Simulation summary

Compound	Space group	Theory	Formation energy referenced to the Pmma phases of BaIrIn4 and BaIrAl4 [meV atom⁻¹]
Al7 Ba2 In1 Ir2	P2/m, monoclinic	r²SCAN	59.61